First-principles data

compound, symmetry, theory, resistivity times mean free path along worst axis [×10⁻¹⁶ Ω m²], spin polarisation of current [%]
Co3Mg2MnS8, "R-3m, no. 166", r2SCAN meta-GGA, 79.5, 78